{"compound": "atomic C on the Ni-terminated δ-Ni2Si(100) surface", "system": "axes b < a < c, 1.9 C atoms/nm², most stable site", "method": "rev-vdW-DF2", "vertical position of C above the clean surface's outermost atoms [Å]": 0.42, "distance between C and the closest Ni atom [Å]": 1.80, "distance between C and the closest Si atom [Å]": 2.01, "Bader charge on C [e]": -0.91}
{"compound": "C_ad on ScSi(010) (Sc termination)", "system": "axes c < a < b, 1.7 C atoms/nm², most stable site", "method": "rev-vdW-DF2", "vertical position of C above the clean surface's outermost atoms [Å]": -0.10, "distance between C and the closest Si atom [Å]": 1.91, "distance between C and the closest Sc atom [Å]": 2.07, "Bader charge on C [e]": -2.26}
{"compound": "transition state for inward diffusion of C at RuAl(110) with mixed Al/Ru termination", "system": "1.3 C atoms/nm², between its most stable site on the surface and that up to 2.15 Å deep", "method": "rev-vdW-DF2", "vertical position of C above the clean surface's outermost atoms [Å]": -0.52, "distance between C and the closest Ru atom [Å]": 1.90, "distance between C and the closest Al atom [Å]": 1.99, "Bader charge on C [e]": -1.16}